DFT results

crystal  symmetry  case  functional  remark  result
KMnSe2  I-4m2  on the lattice of KMnTe2  DFT-PBEsol  -  D(E) averaged from about 0.2 eV below to about 0.2 eV above EF 0.496 states/eV per atom; Fermi velocity averaged over the Fermi surface 2.905 10⁵ m/s; DOS spin polarization near EF 100 %; largest on-site spin moment 3.737 Bohr magnetons
tetragonal CaMgYZn  P4mm  -  DFT-PBEsol  doubtful  D(E) averaged from about 0.2 eV below to about 0.2 eV above EF 0.863 states/eV per atom
Ge3Si2C  I-4m2  +1% biaxial strain in the (001) plane, other dimensions held  PBEsol+D3(BJ)  -  D(E) averaged from about 0.2 eV below to about 0.2 eV above EF 0.049 states/eV per atom
La2AsBi  R-3m  -  DFT-PBEsol  -  D(E) averaged from about 0.2 eV below to about 0.2 eV above EF 0.187 states/eV per atom; Fermi velocity averaged over the Fermi surface 4.522 10⁵ m/s; arithmetic mean of the Voigt and Reuss shear moduli 33.40 GPa; VRH Young's modulus 84.78 GPa; second-order elastic constant C11 102.0 GPa; second-order elastic constant C12 32.96 GPa